Task: estimate the PBEsol ΔSCF on r2SCAN+rVV10 geometries result for an O atom (bonded to C, and to Hf of the surface; accepting an H bond from O) of intact adsorbed acetylacetone (enol) on a-HfO2 with F coverage of 6.7 nm⁻² (areal coverage of 0.84 per square nanometer) (remark: its lab check passed, but had no case like this; one small patch, and a learned potential made the glass; the surface is metastable, as it has a lower form).
Answer: O 1s binding energy (referenced to the vacuum level of the adsorbate-free surface, calibrated to one measured line) 538.41 eV and binding energy offset of the oxygen 1s photoemission peak from the substrate's own peak 2.63 eV

Task: estimate the HSE06 ΔSCF on r2SCAN+rVV10 geometries result for an O atom (in O2; bonded to O, and to Si of the surface) of reacted O2 (turned into CH3O2 (with CH3 from the slab, on Si)) on a-SiO2 carrying 2.1 trimethylsilyloxy groups and 2.1 OH per square nanometre (areal coverage of 0.69 per square nanometer) (remark: its lab check passed, but had no case like this; one small patch, and a learned potential made the glass; the surface is metastable, as it has a lower form; other products may be lower).
Answer: O 1s binding energy (referenced to the vacuum level of the adsorbate-free surface, calibrated to one measured line) 537.70 eV and binding energy offset of the oxygen 1s photoemission peak from the substrate's own peak 0.16 eV